| compound | symmetry | system | theory | remark | atomic spin population (Voronoi partitioning) [electrons] |
|---|---|---|---|---|---|
| monoclinic HfO2 | P21/c | Si on Hf's site next to Ti on Hf's site, charge +1, spin 1/2, about C1 symmetry, nucleus: Ti with 6 O at 1.81 to 2.28 Å, part of the defect, 3.16 Å from the atom with the most spin | PBEsol on HSE06 geometries | a lower, rearranged state exists | 0.001 |